First-principles data

We ran r2SCAN meta-GGA on SrPb(CN₂)Cl₂ (#8) and found that its mean Bader atomic volume of strontium is 18.4 Å3, its mean Bader atomic volume of lead is 23.8 Å3, its mean Bader atomic volume of carbon is 6.5 Å3, its mean Bader atomic volume of nitrogen is 17.4 Å3 and its mean Bader atomic volume of chlorine is 32.0 Å3.

When Ba8Sr2Ag (C2/m) is calculated with r2SCAN meta-GGA, the mean Bader atomic volume of barium is 59.4 Å3, the mean Bader atomic volume of strontium is 72.9 Å3 and the mean Bader atomic volume of silver is 49.9 Å3.

When intermetallic ThZn₂ (#191) is calculated with r2SCAN meta-GGA, the mean Bader atomic volume of thorium is 24.9 Å3 and the mean Bader atomic volume of zinc is 19.7 Å3.

We ran r2SCAN meta-GGA on Li₃Rh₃GeO₈ (#166) and found that its mean Bader atomic volume of lithium is 3.1 Å3, its mean Bader atomic volume of rhodium is 12.0 Å3, its mean Bader atomic volume of germanium is 6.1 Å3 and its mean Bader atomic volume of oxygen is 12.2 Å3.

When Bi₄SiTe₇ (#164) is calculated with r²SCAN+rVV10, the mean Bader atomic volume of bismuth is 27.1 Å3, the mean Bader atomic volume of silicon is 19.4 Å3 and the mean Bader atomic volume of tellurium is 38.5 Å3.

We ran r²SCAN+rVV10 on C₂₉H₂₀CoN₂O₃P (#5) and found that its mean Bader atomic volume of nitrogen is 20.6 Å3, its mean Bader atomic volume of hydrogen is 6.5 Å3, its mean Bader atomic volume of cobalt is 10.0 Å3, its mean Bader atomic volume of carbon is 11.7 Å3, its mean Bader atomic volume of phosphorus is 6.2 Å3 and its mean Bader atomic volume of oxygen is 21.1 Å3.

When La₂H₂I₃Cl (#156) is calculated with r²SCAN+rVV10, the mean Bader atomic volume of lanthanum is 20.8 Å3, the mean Bader atomic volume of hydrogen is 9.0 Å3, the mean Bader atomic volume of iodine is 44.1 Å3 and the mean Bader atomic volume of chlorine is 31.7 Å3.

We ran r2SCAN meta-GGA on BaTiSi₂O₇ (#5) and found that its mean Bader atomic volume of barium is 21.6 Å3, its mean Bader atomic volume of titanium is 7.3 Å3, its mean Bader atomic volume of silicon is 2.9 Å3 and its mean Bader atomic volume of oxygen is 14.6 Å3.

When intermetallic Mg₂Ag₉Al₄ (#164) is calculated with r2SCAN meta-GGA, the mean Bader atomic volume of magnesium is 5.9 Å3, the mean Bader atomic volume of silver is 20.4 Å3 and the mean Bader atomic volume of aluminum is 15.1 Å3.

We ran r²SCAN+U on La3MoO6 (R-3) and found that its mean Bader atomic volume of lanthanum is 19.5 Å3, its mean Bader atomic volume of molybdenum is 13.3 Å3 and its mean Bader atomic volume of oxygen is 15.5 Å3.

We ran r2SCAN meta-GGA on Ti3Ni2Ru (P4/mmm) and found that its mean Bader atomic volume of titanium is 9.8 Å3, its mean Bader atomic volume of nickel is 16.5 Å3 and its mean Bader atomic volume of ruthenium is 19.9 Å3.

When intermetallic Sc₆Ru₅Ag (#71) is calculated with r2SCAN meta-GGA, the mean Bader atomic volume of scandium is 10.2 Å3, the mean Bader atomic volume of ruthenium is 23.4 Å3 and the mean Bader atomic volume of silver is 22.4 Å3.

When LiLa2PtO6 (P21/c) is calculated with r2SCAN meta-GGA, the mean Bader atomic volume of lithium is 2.9 Å3, the mean Bader atomic volume of lanthanum is 17.6 Å3, the mean Bader atomic volume of platinum is 11.3 Å3 and the mean Bader atomic volume of oxygen is 12.4 Å3.

We ran r2SCAN meta-GGA on strontium palladium phosphide (Sr₃Pd₄P₄) (#47) and found that its mean Bader atomic volume of strontium is 17.5 Å3, its mean Bader atomic volume of palladium is 20.6 Å3 and its mean Bader atomic volume of phosphorus is 20.7 Å3.

We ran r2SCAN meta-GGA on intermetallic VSn₂ (#70) and found that its mean Bader atomic volume of vanadium is 12.8 Å3 and its mean Bader atomic volume of tin is 24.7 Å3.

When Ca₂GeP₂ (#14) is calculated with r2SCAN meta-GGA, the mean Bader atomic volume of calcium is 14.1 Å3, the mean Bader atomic volume of germanium is 20.0 Å3 and the mean Bader atomic volume of phosphorus is 32.7 Å3.

We ran r2SCAN meta-GGA on intermetallic Co₂HfGa (#123) and found that its mean Bader atomic volume of cobalt is 14.1 Å3, its mean Bader atomic volume of hafnium is 12.5 Å3 and its mean Bader atomic volume of gallium is 13.7 Å3.

We ran r2SCAN meta-GGA on SmRh₂B₂C (#139) and found that its mean Bader atomic volume of samarium is 16.4 Å3, its mean Bader atomic volume of rhodium is 16.3 Å3, its mean Bader atomic volume of boron is 5.5 Å3 and its mean Bader atomic volume of carbon is 14.8 Å3.

We ran r²SCAN+rVV10 on Cu2HfTe3 (P21/m) and found that its mean Bader atomic volume of copper is 14.3 Å3, its mean Bader atomic volume of hafnium is 14.6 Å3 and its mean Bader atomic volume of tellurium is 37.0 Å3.

We ran r2SCAN meta-GGA on intermetallic Mg₄Ag₃Al (#123) and found that its mean Bader atomic volume of magnesium is 6.3 Å3, its mean Bader atomic volume of silver is 30.0 Å3 and its mean Bader atomic volume of aluminum is 30.9 Å3.

When C₁₃H₁₁FO₄ (#2) is calculated with r²SCAN+rVV10, the mean Bader atomic volume of carbon is 9.2 Å3, the mean Bader atomic volume of hydrogen is 6.4 Å3, the mean Bader atomic volume of oxygen is 16.1 Å3 and the mean Bader atomic volume of fluorine is 14.4 Å3.

We ran r2SCAN meta-GGA on lanthanum indium oxide (La₂InO₂) (#139) and found that its mean Bader atomic volume of lanthanum is 22.0 Å3, its mean Bader atomic volume of indium is 46.6 Å3 and its mean Bader atomic volume of oxygen is 14.2 Å3.

We ran r2SCAN meta-GGA on intermetallic TiRu₄Al₃ (#139) and found that its mean Bader atomic volume of titanium is 8.7 Å3, its mean Bader atomic volume of ruthenium is 21.0 Å3 and its mean Bader atomic volume of aluminum is 5.3 Å3.

When intermetallic MgTiIrIn (#99) is calculated with r2SCAN meta-GGA, the mean Bader atomic volume of magnesium is 6.0 Å3, the mean Bader atomic volume of titanium is 10.4 Å3, the mean Bader atomic volume of iridium is 26.7 Å3 and the mean Bader atomic volume of indium is 27.8 Å3.